{"compound": "perovskite SrZrO3 with 1 Al_Zr and 1 Ta_Zr substitutions in 8 formula units", "system": "lowest-energy configuration found, relaxed to zero stress, space group P-1", "method": "r²SCAN+rVV10", "remark": "not checked against measurements", "effective number of neighbours coordinating zirconium": 6, "maximum displacement d_max of Zr from its ideal site [Å]": 0.00, "average Ta–ligand bond length [Å]": 1.991, "length of the shortest bond to any tantalum atom [Å]": 1.987, "effective number of neighbours coordinating tantalum": 6, "maximum displacement d_max of Ta from its ideal site [Å]": 0.00}
{"compound": "antipolar orthorhombic (Pbca) ZrO2 with Se on 6.25% of the anion sites", "system": "Zr32O60Se4 cell at its equilibrium lattice parameters", "method": "r²SCAN+rVV10", "effective number of nearest neighbors of Zr": 6.4, "mean bond distance of Zr to its bonded neighbours [Å]": 2.161, "effective number of nearest neighbors of O": 3.4, "mean bond distance of O to its bonded neighbours [Å]": 2.155, "effective number of nearest neighbors of Se": 4.3, "mean bond distance of Se to its bonded neighbours [Å]": 2.654}